DFT results

O vacancy near the interface of SiO2 on Si3N4, d = 1.4 Å from interface 2 into a-SiO2, local coordination 2 × Si, EF = EV (a-Si3N4), μ ref. O2 molecule by DFT-r2SCAN (remark: one site in one model; the defect moves or rebonds away from this site; not checked against measurements) -> formation energy of the 0 charge state 5.78 eV
ML MoS2, one impact of a neutral 25 eV Ar atom, incident along the normal, on a line that passes 0.98 Å from S at the top and 1.12 Å from Mo 1.6 Å below the top, slab at 0 K, depths below the host's highest atom, negative above it by r²SCAN molecular dynamics (remark: one trajectory, not a mean) -> projectile–nearest-atom separation at 1.2 fs 3.70 Å, projectile–nearest-atom separation at 7.1 fs 3.08 Å, projectile–nearest-atom separation at 13.1 fs 2.48 Å, projectile–nearest-atom separation at 19.3 fs 1.96 Å, projectile–nearest-atom separation at 26.6 fs 1.73 Å, projectile–nearest-atom separation at 39.6 fs 2.01 Å
CH substituting for N in freestanding monolayer h-BN by DFT-HSE06 (remark: such sites, shapes and spins missed their lab check) -> overall spin moment when the charge is 0 0.0 Bohr magnetons
amorphous In-Ga oxide (In:Ga = 1:5), O atom (bonded to 1 In and 2 Ga; 2.53 Å from the defect) at an O vacancy holding one H (charge -1; as H on metal; the missing O was bonded to 1 In and 3 Ga; nearest metals Ga at 1.5 Å, Ga at 2.1 Å, Ga at 2.1 Å, In at 2.3 Å and In at 3.5 Å) by DFT-r2SCAN (remark: such values missed their lab check; a learned potential made the glass; metals trap two of the electrons, and in HSE06 such forms are almost never as stable as charge +1) -> ¹⁷O quadrupolar coupling constant C_Q 4.57 MHz, electric-field-gradient (EFG) asymmetry η 0.59